DFT results

trigonal Bi1 Co2 O6 in #162 by r2SCAN meta-GGA (remark: metallic, and in good metals electrons carry most of the heat) -> Debye mean of the sound speeds 3.75 km/s, highest sound speed in any direction 6.47 km/s, lowest sound speed in any direction 2.89 km/s, acoustic impedance of a polycrystal 42.5 MRayl, least lattice thermal conductivity at 300 K by Cahill's model 1.23 W/(m K)
cubic Ca2 H6 Ru1 in #225 by r2SCAN meta-GGA -> Debye mean of the sound speeds 4.04 km/s, highest sound speed in any direction 6.27 km/s, lowest sound speed in any direction 3.46 km/s, acoustic impedance of a polycrystal 20.1 MRayl, least lattice thermal conductivity at 300 K by Cahill's model 1.30 W/(m K)
LaIr2Ga3 in Cmcm by r2SCAN meta-GGA (remark: metallic, and in good metals electrons carry most of the heat) -> Debye mean of the sound speeds 2.30 km/s, highest sound speed in any direction 5.09 km/s, lowest sound speed in any direction 1.73 km/s, acoustic impedance of a polycrystal 47.0 MRayl, least lattice thermal conductivity at 300 K by Cahill's model 0.63 W/(m K)